- gas-phase reaction CoCp(CO)(thf) → CoCp(CO) + THF, thf: tetrahydrofuran: PBE0-D3(BJ) (remark: a ground state's spin is unsure) R(Co-O_LG) in the reactant, LG = leaving group 2.180 Å, total Mayer-Wiberg bond order to the leaving ligand 0.16, relaxed force constant of the dissociating bond 41 N/m, Bader fragment charge of the leaving ligand before dissociation 0.03 e, unrelaxed electronic dissociation energy 51 kJ mol⁻¹
- tetragonal (P42/nmc) phase of HfO2 doped with La on 6.25% of cation sites, with 1.56% of the O sites vacant for charge compensation, polar-phase (111) in-plane lattice, ε∥ = -1%, this phase in its lowest-energy epitaxial orientation, single quasirandom Hf30La2O63 supercell: r²SCAN+rVV10 (remark: the tetragonal cell is distorted, and is tetragonal only on average) mass density ρ 10.276 g/cm3, effective polar phonon frequency ω_eff 243 cm⁻¹
- H adatom on Ru(0001) precovered with 3.9 C2H5 per nm², simulation cell of 1.02 nm² in the surface plane: rev-vdW-DF2 shortest H–Ru bond length between adsorbate and surface 1.88 Å
- Ba-substituted Pbca ZrO2 (antipolar orthorhombic), Ba/(all cations) = 9.38%, compensating O vacancy site fraction = 4.69%, unstressed, disorder represented by a single Zr29Ba3O61 quasirandom cell: DFT (PBEsol) (remark: not checked against measurements) shortest edge length of the pseudo-cubic unit cell 5.060 Å, intermediate edge length of the pseudocubic cell 5.183 Å, largest pseudocubic lattice parameter 5.281 Å
- bare Pt(111), HfCl4 adsorbed on a full inhibitor layer of acetylacetone (enol) (bound by Hacac → C5H7O2* + ½ H2; 2.4 per nm²), less one molecule per cell,, 1.67 nm² cell: optB88-vdW//r²SCAN+rVV10 (remark: not checked against measurements) adsorption energy for molecular (undissociated) adsorption, negative if favorable -1.78 eV
- a-Si3N4 slab terminated by NH2 (4.3 nm⁻²) and NH (4.3 nm⁻²), reaction N-H* + MoO2Cl2 → N-MoO2Cl* + HCl at a full inhibitor layer of CF3C2H4SH (bound by CF3C2H4SH + NH2* → C3H4SF3* + NH3; 3.4 per nm²), less one molecule per cell,, lateral cell area: 1.16 nm²: HSE06-D3(BJ)//r²SCAN+rVV10 (remark: not checked against measurements; a lower path may exist; its edge-sharing tetrahedra may be unusually reactive; one patch of a glass that a learned potential made; the reference layer relaxed to a lower form; the slab has a lower form) transition-state energy relative to the separated reactants 0.00 eV, activation energy from the adsorbed state 0.91 eV
- the gas-phase dissociative electron attachment e⁻ + Si2HCl5 → SiCl3 + SiHCl2⁻, parent molecule: pentachlorodisilane: r²SCAN-D4//ωB97X-D3(BJ) (remark: not checked against measurements) minimum energy thermochemically required for the reaction at 0 K 0.85 eV
- gaseous Ti(CF3)(OMe)3, name: trimethoxo(trifluoromethyl)titanium: binary-encounter-Bethe (BEB) theory on Hartree-Fock orbitals with an ωB97M-V threshold (remark: not checked against measurements; Hartree-Fock's electronic state may differ from DFT's) ionization rate constant Kiz for Maxwellian electrons at Te = 2 eV 1.6e-16 m³/s, ionization rate constant Kiz for Maxwellian electrons at Te = 3 eV 1.7e-15 m³/s, ionization rate constant Kiz for Maxwellian electrons at Te = 5 eV 1.5e-14 m³/s, ionization rate constant Kiz for Maxwellian electrons at Te = 10 eV 9.7e-14 m³/s
- one hafnium atom on an unsupported 1H-MoS2 monolayer with two neighbouring sulfur vacancies on the upper side: HSE06+rVV10 on r²SCAN+rVV10 geometries (remark: the same calculation in r2SCAN+rVV10 missed its lab check) binding energy at the most stable site, relative to the free atom (positive = bound) 7.38 eV, saddle-point energy for permeation relative to the free atom -3.30 eV, energy at the most stable site relative to an adatom on the pristine sheet -4.75 eV, relative energy of the pass-through transition state (zero: adatom on pristine sheet) -0.67 eV
- Mo growth on Mo(321) by thermal ALD, half-cycle A: MoF6, half-cycle B: Al(CH3)3, doses: 10 Pa for 2 s then 100 Pa for 10 s, with 5 s purges: a mean-field microkinetic model on rev-vdW-DF2 (worse than guessing on published processes) (remark: this model missed its lab check; every site acts as a step edge in the model; saturation is unsure, as dense layers rebuild the surface; no growth of Mo, with solid C favoured; that may be false, as this functional puts deposition too far uphill) net Mo loading per cycle at T = 100 °C 0.00 atoms/nm², net Mo loading per cycle at T = 200 °C 0.00 atoms/nm², net Mo loading per cycle at T = 300 °C 0.00 atoms/nm², net Mo loading per cycle at T = 400 °C 0.00 atoms/nm²
- a Ga dangling bond (backed by three N) near the interface of SiO2 on the polar faces of Al0.25Ga0.75N, 0.6 Å into the Al0.25Ga0.75N from interface 1, the metal face, (0001), of Al0.25Ga0.75N against SiO2, total charge 0, reaction: Ga• + HCl → Ga-Cl + H: r2SCAN meta-GGA (remark: one path at one site in one model; the released atom ends up bonded, not free; an end point may not be fully relaxed; may include a change elsewhere in the stack; the path dips below its start; not checked against measurements) initial-state energy relative to the isolated neutral dangling bond and gas-phase HCl 0.33 eV
- decomposition of chemisorbed or physisorbed TiHNF to surface-bound TiHN and F on N/Ti-terminated TiN(100): r²SCAN+rVV10//rev-vdW-DF2 (remark: the same calculation in rev-vdW-DF2 missed its lab check) transition-state energy relative to the adsorbed reactant 2.03 eV